Simulation summary

Compound & Space group & System & Method & Remark & Result \\
\hline
alpha-alumina & R-3c & (C_O + Ga_Al) complex, spin-1 center in the 0 charge state, symmetry close to C1 & PBEsol on HSE06 geometries & such values missed their lab check; not corrected for spin contamination; values under 150 MHz may be the supercell's & spin-spin contribution to the zero-field splitting D 18127 MHz; unsigned ZFS E value (electron spin dipolar term only) 145 MHz \\
4H-SiC(000-1):H (1 ML H on the top C layer) after substitution of 12.2 H nm⁻² by Cl & - & 0.98 nm² surface cell & r2SCAN+rVV10 & a rebuilt layer, which a real surface needn't reach; on the hexagonally stacked one of this polytype's two terraces & number of back bonds broken in the simulation cell 12 \\
hydroxylated m-HfO2(-111) surface with terminal OH, bridging OH and H2O coverages of 2.3, 2.3 and 2.3 nm⁻² & - & C atom (bonded to 2 H, O and C) of intact adsorbed EtOH, at a coverage of 0.76/nm² & HSE06 ΔSCF on r2SCAN+rVV10 geometries & not checked against measurements & ΔBE C 1s vs. C bonded to 2 H, O and C in EtOH(g) -0.34 eV \\
iridium (Ir) & Fm-3m & Sn randomly substituted for Ir, 5.8 for every 100 atomic sites of the perfect crystal & LDA on PBEsol geometries & - & density of states at the Fermi level 0.90 states/(eV atom) \\
diamond cubic silicon & Fd-3m & (In_Si + Cr_i) complex, charge +1, spin 2, about Cs symmetry, nucleus: In with 4 Si at 2.45 to 2.68 Å and 1 Cr at 2.61 Å, part of the defect, 2.61 Å from the atom with the most spin & HSE06 & rough, as it's sensitive to the k-mesh; the isotropic part lacks core polarization & ¹¹⁵In isotropic hyperfine constant -18.9 MHz; ¹¹⁵In dipolar hyperfine coupling T (A∥ = A_iso + 2T) -11.6 MHz \\
amorphous gallium-zinc oxide (2:1 Ga:Zn) & - & O atom (neighbours Ga at 1.88 Å (which has 4 O), Ga at 1.90 Å (4 O), Ga at 1.92 Å (5 O)), undefected host, quenched structure no. 6 & HSE06 ΔSCF on r2SCAN geometries & not checked against measurements; a learned potential made the glass & O 1s core-level binding energy shift relative to the O average in the defect-free film 0.60 eV \\
bixbyite Y2O3(111) fluorinated to 3.1 bridge-bonded F atoms nm⁻² & - & S atom (in C2H5S; bonded to C, and to 3 Y of the surface) of reacted EtSH (split into C2H5S (on Y) and H (on O)), at a coverage of 0.52/nm² & PBEsol ΔSCF on r2SCAN+rVV10 geometries & not checked against measurements; other products may be lower & S 2p3/2 XPS chemical shift with respect to gaseous ethanethiol (S bonded to H and C) -2.95 eV \\
amorphous Ga-Zn oxide (Ga:Zn = 1:5) & - & Zn atom (bonded to 4 O; 3.18 Å from the defect) at an O vacancy holding one H (charge -1; as H on metal; the missing O was bonded to 2 Ga and 1 Zn; nearest metals Ga at 1.4 Å, Ga at 1.6 Å, Zn at 1.7 Å, Zn at 3.2 Å and Zn at 3.3 Å) & r2SCAN & not checked against measurements; a learned potential made the glass; it may ionize in a larger cell; metals trap two of the electrons, and in HSE06 such forms are almost never as stable as charge +1; without the cell's charged background, about 0.2 eV higher per unit of positive charge; with the core hole its sign may differ & initial-state Zn 1s core-level binding energy shift relative to the Zn average in the defect-free film -0.28 eV; defect-induced initial-state shift in the Zn 1s binding energy of the same atom -0.04 eV \\
adsorbate-free (111) surface of CoSi2 with Si/Co/Si as its top three atomic layers & - & surface Co atom (bonded to 5 Si, and to O of the adsorbate; 0.5 Å below the adsorbate-free surface's top heavy atom) beside reacted RuO4 (split into O3Ru (on Co and Si) and O (on Co and Si)), at a coverage of 0.91/nm² & r2SCAN ΔSCF on r2SCAN+rVV10 geometries & its lab check passed, but had no case like this; other products may be lower & EB(Co 2p3/2) − EB(substrate Co 2p3/2) -0.36 eV; Co 2p3/2 initial-state shift vs. the substrate line -0.07 eV; core-hole screening contribution to the Co 2p3/2 BE shift relative to the substrate signal -0.29 eV \\
CuAl2 (θ phase) (211) twin boundary with Zr on Cu sites & - & one solute per 0.74 nm² of boundary area & PBEsol & not checked against measurements; a lower, rearranged form isn't counted; the solute relaxes over 1 Å off that site & E_seg at the most stable segregation site, relative to a substitutional site in bulk CuAl2 (negative if bound) -1.00 eV \\
beta-silicon nitride & P6_3/m & (Si_N + Ti_Si) complex, charge 0, spin 1/2, on the N site with 3 Si at a mean 1.73 Å, about Cs symmetry, nucleus: Si with 3 N at 1.73 to 1.82 Å and 1 Ti at 2.32 Å, 2.32 Å from the atom with the most spin & PBEsol on HSE06 geometries & - & net unpaired spin inside the atomic Voronoi polyhedron 0.040 electrons \\
initially bare GaN(10-10), after replacing 6.1 N per nm² by 3 F each & - & 0.99 nm² cell & r2SCAN+rVV10 & a rebuilt layer, which a real surface needn't reach; from a provisional projection & arithmetic mean of the F-Ga ICOHP over added F atoms bonded to 2 Ga -4.42 eV; ICOBI-derived mean bond order of F–Ga bonds formed by added F having 2 Ga in the first coordination shell 0.38 \\
clean (110) surface of molybdenum & - & Br atom (bonded to Ti, and to 2 Mo of the surface; one of 2 alike) of intact adsorbed TiBr4, at a coverage of 0.89/nm² & r2SCAN ΔSCF on r2SCAN+rVV10 geometries & its lab check passed, but had no case like this; partly dissociated, with a bond stretched by over 18%; at best metastable, as a reacted form is lower & Br 3d5/2 binding energy (referenced to the Fermi level, calibrated to one measured line) 69.73 eV \\
W substituting for Ru at the coincidence interface of RuAl(110) with N-terminated TiN(111) & - & areal solute density 1/1.64 nm⁻², commensurate 13:21 surface cells, θ = 11.3°, ε(TiN) = 1.7%, -1.2% & r2SCAN & this method missed its lab check; an idealized interface, with no sites tried inside the TiN; the host has moments that may be an artifact & Rice-Wang change in work of separation per solute atom, solute on the RuAl fracture surface (negative if embrittling) 0.21 eV; change in Griffith work of interfacial separation due to the solute, per unit area, solute on the RuAl free surface after cleavage 0.02 J/m2 \\
alpha-quartz silica & P3_221 & (Hf_Si + Hf_Si) complex, ground-state configuration in each charge state & r2SCAN & the pair may not be bound; not checked against measurements & Ω_rel at q = 0 39.8 Å3; formation energy sensitivity to equibiaxial tensile strain in the (001) plane for the defect with charge 0, ∂E_form/∂ε -175 meV/%; strain derivative of the defect formation energy for uniaxial stress along [100] (tensile strain positive), charge state 0, minimum over defect orientations -113 meV/%; highest slope of formation energy vs. tensile strain among defect orientations, uniaxial stress along [100], charge 0 -44 meV/% \\
B at the Σ11 (113)[1-10] symmetric tilt grain boundary in bcc W & - & interstitial, 1.0 solute atoms per nm² & r2SCAN & - & minimum B–W separation 2.23 Å; Q_Bader of solute B -1.26 e; extra boundary-normal displacement of the grains compared with the clean boundary (positive = expansion) 0.02 Å \\